{"formula": "Ba2Ir2Al3", "sg": "C2/m", "xc": "r²SCAN", "colour CIELAB (L*)": 75, "colour CIELAB (a*)": 1, "colour CIELAB (b*)": 6, "colour CIELAB (C*)": 6}
{"formula": "Mg3Ag3AuZn2", "sg": "P-62m", "xc": "r²SCAN", "colour CIELAB (L*)": 88, "colour CIELAB (a*)": 2, "colour CIELAB (b*)": 1, "colour CIELAB (C*)": 2}
{"formula": "Y2RhIrGa", "sg": "Imm2", "xc": "r²SCAN", "colour CIELAB (L*)": 72, "colour CIELAB (a*)": 6, "colour CIELAB (b*)": -1, "colour CIELAB (C*)": 7}
{"formula": "Ba2IrPdZn6", "sg": "Fm-3m", "xc": "r²SCAN", "colour CIELAB (L*)": 67, "colour CIELAB (a*)": 5, "colour CIELAB (b*)": -10, "colour CIELAB (C*)": 11}
{"formula": "Y4InAl3", "sg": "P4/mmm", "xc": "r²SCAN", "colour CIELAB (L*)": 83, "colour CIELAB (a*)": -1, "colour CIELAB (b*)": 1, "colour CIELAB (C*)": 2}
{"formula": "MgIr2O6", "sg": "P4_2/mnm", "xc": "r²SCAN", "colour CIELAB (L*)": 56, "colour CIELAB (a*)": 5, "colour CIELAB (b*)": -5, "colour CIELAB (C*)": 7}
{"formula": "Hf2CN", "sg": "R-3m", "xc": "r²SCAN", "colour CIELAB (L*)": 64, "colour CIELAB (a*)": 20, "colour CIELAB (b*)": 26, "colour CIELAB (C*)": 33}
{"formula": "Hf6NiBi2", "sg": "P-62m", "xc": "r²SCAN", "colour CIELAB (L*)": 75, "colour CIELAB (a*)": 0.00, "colour CIELAB (b*)": 3, "colour CIELAB (C*)": 3}
{"formula": "Pt7AlSi2", "sg": "I4/mmm", "xc": "r²SCAN", "colour CIELAB (L*)": 81, "colour CIELAB (a*)": -1, "colour CIELAB (b*)": 1, "colour CIELAB (C*)": 2}
{"formula": "Ag2ZrIn", "sg": "P4mm", "xc": "r²SCAN", "colour CIELAB (L*)": 72, "colour CIELAB (a*)": 3, "colour CIELAB (b*)": -5, "colour CIELAB (C*)": 6}
{"formula": "Ti4N3", "sg": "I4/mmm", "xc": "r²SCAN", "colour CIELAB (L*)": 80, "colour CIELAB (a*)": 0.00, "colour CIELAB (b*)": 0.00, "colour CIELAB (C*)": 1}
{"formula": "ordered Mg0.8Zn0.2Rh", "sg": "P4/mmm", "xc": "r²SCAN", "colour CIELAB (L*)": 76, "colour CIELAB (a*)": 2, "colour CIELAB (b*)": 0.00, "colour CIELAB (C*)": 2}